First-principles data

With r2SCAN+U, we obtain for MnMoBO4 [Pnma] (remark: with a gain too small to trust) a spin-spiral rotation angle per unit length of 168 ° per nm, a real-space periodicity of the spiral magnetic order of 21 Å and a deviation from collinearity of the nearest mutually rotated spins in the spin spiral of 51 °. Calculations on InGeRuO6 [P-31c] with DFT-r2SCAN yield a spin-spiral rotation angle per unit length of 491 ° per nm, a real-space periodicity of the spiral magnetic order of 7 Å and a deviation from collinearity of the nearest mutually rotated spins in the spin spiral of 60 °.